First-principles data

According to PET-OMAD-S (machine-learned potential), Sc2Ru3In in Cmmm, no. 65 has a volume of 16.0 Å³/atom. At the DFT (PBEsol) level, KRbNaIrBr6 in Cm, no. 8 shows a volume of 32.4 Å³/atom. At the DFT (PBEsol) level, Ga replacing Ti (Ga_Ti) in Ba3HfTi2O9 in P-3m1, no. 164 (1/6 substitution) shows a largest spin moment on one atom of 0.049 μB. According to DFT (r2SCAN), CaScMg4Cu4 in P-1, no. 2 (remark: doubtful: the cell and its end members may not have kept one structure) has an energy of mixing from CaMg2Cu2 and ScMg2Cu2 in the C2/m structure of 37.15 meV/atom. At the DFT (PBEsol) level, Sc5Co(100) surface in C2/m, no. 12 (film 20.3 angstroms in thickness) shows a density of states within about 0.2 eV of the Fermi level of 1.389 states/eV per atom. At the DFT (r2SCAN) level, a neutral Au vacancy defect (Vac_Au) in Nb5Au2 in I4/mmm, no. 139 (35-site supercell) shows a mean outward shift of the defect site's first shell of neighbours of -0.060 Å and a largest shift of a host atom of 0.123 Å. At the TASK level, HfSe(100) surface in I4_1md, no. 109 (film 8.8 angstroms in thickness) shows a work function of 3.80 eV. According to DFT (PBEsol), NbNiAs(001) surface in Pnma, no. 62 (film 14.4 angstroms in thickness) has a work function of 4.05 eV. According to DFT (PBEsol), Rb2K2AuBr2Cl in P2/m, no. 10 has a transverse speed of sound in a polycrystal of 1.410 km/s and an elastic Debye temperature of 140.7 K. At the hybrid DFT (HSE06) level, a neutral Al vacancy defect (Vac_Al) (site 2 of 2) in GaAl3Sb4 in I-42m, no. 121 (32-site supercell) shows a computed widest gap near the Fermi level of 0.934 eV and a computed gap between filled and empty levels of 0.000 eV. At the evGW@r2SCAN level, BaSi2-type strontium digermanide shows a computed widest gap near the Fermi level of 0.969 eV and a computed gap between filled and empty levels of 0.969 eV. According to rev-vdW-DF2, a sheet of ZrTi2Te6 in P-31m (2 layers) has a cleavage energy of 0.39 J/m2. At the DFT (PBEsol) level, Pt2AuCu2Pd3 in C2/m, no. 12 (remark: doubtful) shows an energy of mixing from Pt2AuCu5 and Pt2AuPd5 in the I4/mmm structure of -2.109 meV/atom. At the DFT (PBEsol) level, B5PAs3Sb in R3m, no. 160 shows a transverse speed of sound in a polycrystal of 4.844 km/s and an elastic Debye temperature of 658.1 K. According to DFT (PBEsol), Au substituting for Pd (next to 4 Pd and 8 Pt) in IrPt4Pd3 in C2/m (1 in 12) has a density of states within about 0.4 eV of the Fermi level of 1.424 states/eV per atom. According to PET-OMat-S (machine-learned potential), Sr2Cu in I4/mcm, no. 140 has a shear modulus (Hill average) of 9.26 GPa, a Young's modulus (Hill average) of 24.10 GPa, an elastic constant C11 of 38.03 GPa, an elastic constant C12 of 10.87 GPa, an elastic constant C13 of 12.07 GPa and an elastic constant C33 of 35.61 GPa. According to optPBE-vdW, Nb substituting for Hf in HfZr3WC5 in R3m (1 in 4) (remark: doubtful: it includes the strain energy of another functional's geometry) has a substitution energy of 0.81 eV. At the EV93 level, HgZn2S3(100) surface in Imm2, no. 44 (film 7.8 angstroms in thickness) shows a computed band gap of 2.02 eV. At the PET-MAD-S 1.6+D3(BJ) (machine-learned potential) level, Fr2NaAsBr6 in Fm-3m, no. 225 shows a lowest optical phonon at the zone centre (negative if imaginary) of 20.99 cm⁻¹. At the DFT (PBEsol) level, Y2RuCo in Fm-3m, no. 225 shows a formation energy of -0.17 eV/atom. At the HISS+SOC level, a neutral Te vacancy defect (Vac_Te) (site 5 of 6) in a sheet of Bi5SbSe3Te6 (30-site supercell) (remark: doubtful) shows an ionization energy of 5.32 eV. According to DFT (r2SCAN), Au5In2Sb2(10-11) surface in P-3m1, no. 164 (film 13.7 angstroms in thickness) has a density of states within about 0.2 eV of the Fermi level of 0.420 states/eV per atom. According to hybrid DFT (HSE06), Cu8Sb(110) surface in I4/mmm, no. 139 (film 11.0 angstroms in thickness) has a density of states within about 0.2 eV of the Fermi level of 0.236 states/eV per atom. According to BEEF-vdW, Zr2TiCo3Cu6 in Fmmm, no. 69 has a formation energy of -0.14 eV/atom.